Q: What does AM05 give for Zr3Ni2Si4 in C2/m?
A: The density of states within about 0.4 eV of the Fermi level is 0.410 states/eV per atom.

Q: What does vdW-DF-C09 give for Mn3Fe3Ga2 in Pmmm?
A: The density of states within about 0.4 eV of the Fermi level is 0.910 states/eV per atom, the spin polarisation near the Fermi level is 15.58 % and the largest spin moment on one atom is 2.026 μB.

Task: estimate the PBEsol result for a neutral Cu-on-Ge antisite in Cu3Ge in P63/mmc (24-atom cell).
Answer: density of states within about 0.4 eV of the Fermi level 0.297 states/eV per atom

Q: What does PBEsol give for a cadmium dopant on a silver site (Cd(Ag)) in Co7Ag in P1 (1 in every 4 substituted)?
A: The density of states within about 0.4 eV of the Fermi level is 1.007 states/eV per atom, the spin polarisation near the Fermi level is -59.28 %, the net spin moment of the cell is 44.26 μB and the largest spin moment on one atom is 1.658 μB.

Q: What does HISS give for a neutral zinc-on-palladium antisite (Zn(Pd)) in Ti2PdCu2Zn2 in R-3m (28-atom simulation cell)?
A: The density of states within about 0.4 eV of the Fermi level is 0.282 states/eV per atom, the spin polarisation near the Fermi level is 2.78 %, the net spin moment of the cell is 5.553 μB and the largest spin moment on one atom is 0.599 μB.

Q: What does TASK give for P substituting for Pt in PtTe2 in P-3m1 (1 in 9) (remark: doubtful)?
A: The density of states within about 0.4 eV of the Fermi level is 0.326 states/eV per atom.

Q: What does PBEsol give for Ti4CrCN4 in C2/m (remark: not the ground state)?
A: The density of states within about 0.4 eV of the Fermi level is 0.452 states/eV per atom, the spin polarisation near the Fermi level is 5.53 % and the largest spin moment on one atom is 1.732 μB.

Task: estimate the r²SCAN+SOC result for a neutral Zn vacancy in Sc4Rh2PdZn in R-3m (32-atom cell).
Answer: density of states within about 0.4 eV of the Fermi level 0.557 states/eV per atom

Task: estimate the HSE12 result for TiCu2 in P63/mmc.
Answer: density of states within about 0.4 eV of the Fermi level 0.394 states/eV per atom, spin polarisation near the Fermi level 1.54 % and largest spin moment on one atom 1.581 μB

Q: What does r²SCAN+SOC give for an aluminum dopant on a zinc site (Al(Zn)) in La2ZnN2 in I4/mmm (1 in every 5 substituted)?
A: The density of states within about 0.4 eV of the Fermi level is 0.252 states/eV per atom.

Task: estimate the HSE06 result for a neutral interstitial hydrogen atom (H(i)) in AlB2-type BaGa2 (24-atom simulation cell).
Answer: density of states within about 0.4 eV of the Fermi level 0.406 states/eV per atom

Task: estimate the WC result for SrHfB2C2 in P-3m1.
Answer: density of states within about 0.4 eV of the Fermi level 0.183 states/eV per atom

Task: estimate the HSEsol result for Ca5Ir3O12 in P-62m.
Answer: density of states within about 0.4 eV of the Fermi level 0.274 states/eV per atom

Q: What does optB88-vdW give for a neutral vacant platinum site (Va(Pt)) (site 1 of 2) in Pt4Pd5In4 in P-1 (26-atom simulation cell)?
A: The density of states within about 0.4 eV of the Fermi level is 0.436 states/eV per atom.

Q: What does HSE06 give for GaSnBi in Cm?
A: The density of states within about 0.4 eV of the Fermi level is 0.431 states/eV per atom.

Task: estimate the r²SCAN result for Nb6WRh in I4/mmm.
Answer: density of states within about 0.4 eV of the Fermi level 0.745 states/eV per atom

Q: What does BEEF-vdW give for Ru2Co2PtAl5 in P4mm?
A: The density of states within about 0.4 eV of the Fermi level is 0.476 states/eV per atom, the spin polarisation near the Fermi level is 1.69 % and the largest spin moment on one atom is 0.382 μB.

Q: What does TM give for a neutral vacant aluminum site (Va(Al)) (next to 3 Al, 8 Cu and 1 Ga) in Cu7GaAl4 in P-1 (24-atom simulation cell) (remark: doubtful)?
A: The density of states within about 0.4 eV of the Fermi level is 0.249 states/eV per atom.

Q: What does BEEF-vdW give for Ag7Sn in Fm-3m (remark: doubtful)?
A: The density of states within about 0.4 eV of the Fermi level is 0.294 states/eV per atom.

Task: estimate the PBEsol result for a neutral silicon-on-copper antisite (Si(Cu)) in BaCaCu2Si2 in P-3m1 (24-atom simulation cell).
Answer: density of states within about 0.4 eV of the Fermi level 0.523 states/eV per atom

Task: estimate the PBEsol result for a neutral vacant gallium site (Va(Ga)) in Sc2AgGa2 in P4/mbm (30-atom simulation cell).
Answer: density of states within about 0.4 eV of the Fermi level 0.680 states/eV per atom

Q: What does PBEsol give for a lead dopant on an aluminum site (Pb(Al)) in Fe3Al in I4/mmm (1 in every 8 substituted)?
A: The density of states within about 0.4 eV of the Fermi level is 0.956 states/eV per atom, the spin polarisation near the Fermi level is -30.55 %, the net spin moment of the cell is 47.38 μB and the largest spin moment on one atom is 2.448 μB.

Q: What does PBEsol give for a neutral vacant arsenic site (Va(As)) in ordered MnP0.5As0.5 in Pmn21 (32-atom simulation cell)?
A: The density of states within about 0.4 eV of the Fermi level is 0.650 states/eV per atom, the spin polarisation near the Fermi level is -28.32 %, the net spin moment of the cell is 26.61 μB and the largest spin moment on one atom is 2.482 μB.

Task: estimate the LDA result for a nitrogen dopant on a boron site (N(B)) (3-fold site) in MgCrFe2B4 in Pmmm (1 in every 16 substituted).
Answer: density of states within about 0.4 eV of the Fermi level 0.682 states/eV per atom, spin polarisation near the Fermi level -8.43 %, net spin moment of the cell 8.87 μB and largest spin moment on one atom 1.368 μB

Q: What does HSE06 give for a tungsten dopant on an aluminum site (W(Al)) (next to 8 Al and 4 Ti) in TiAl2 in I41/amd (1 in every 16 substituted)?
A: The density of states within about 0.4 eV of the Fermi level is 0.357 states/eV per atom.

Q: What does TASK give for a platinum dopant on a copper site (Pt(Cu)) in L12 PdCu3 in Pm-3m (1 in every 24 substituted)?
A: The density of states within about 0.4 eV of the Fermi level is 0.346 states/eV per atom.

Q: What does HISS give for Si substituting for Ge in BaMgAgGe2 in I-4m2 (1 in 10)?
A: The density of states within about 0.4 eV of the Fermi level is 0.231 states/eV per atom.

Task: estimate the r²SCAN result for a neutral La-on-Mg antisite in Mg2LaCo9 in C2/m (36-atom cell).
Answer: density of states within about 0.4 eV of the Fermi level 0.856 states/eV per atom, spin polarisation near the Fermi level -62.38 %, net spin moment of the cell 40.93 μB and largest spin moment on one atom 1.814 μB

Q: What does rev-vdW-DF2 give for Pt4SSe4Te3 in P1?
A: The density of states within about 0.4 eV of the Fermi level is 0.336 states/eV per atom.

Q: What does r²SCAN give for a neutral S vacancy in Hf4ZnN2S in P-6m2 (32-atom cell)?
A: The density of states within about 0.4 eV of the Fermi level is 0.321 states/eV per atom.

Task: estimate the r²SCAN-L result for a zirconium dopant on a tantalum site (Zr(Ta)) in ScTa2Al4 in I4/mmm (1 in every 8 substituted).
Answer: density of states within about 0.4 eV of the Fermi level 0.504 states/eV per atom

Q: What does WC give for Zr3InC in C2/m?
A: The density of states within about 0.4 eV of the Fermi level is 0.552 states/eV per atom.